DFT results

| Formula | Space group | Functional | Formation energy [eV/atom] |
|---|---|---|---|
| FrS3 | P-1 | r2SCAN+rVV10 | -0.65 |
| trigonal BaFeOsO6 | #149 | r2SCAN+U | -1.82 |